Computed values

1. Al1 B1 O5 Ti1 in P2_1/c: r2SCAN+U density ρ 3.71 g/cm3, energy relative to competing phases 30 meV/atom
2. Ni<sub>2</sub>Fe<sub>2</sub>Ta<sub>3</sub>Mg<sub>2</sub>Sr<sub>2</sub>Sb<sub>3</sub>As<sub>2</sub>S<sub>2</sub> in I-4m2, No. 119: DFT (r2SCAN) formation energy -0.82 eV per atom
3. V<sub>4</sub>MgO<sub>9</sub> in P4/n, No. 85: r2SCAN+U density ρ 3.84 g/cm3, energy relative to competing phases 57 meV/atom
4. Ga<sub>4</sub>ZnON<sub>4</sub> in R3m, No. 160: DFT (r2SCAN) formation energy -0.83 eV per atom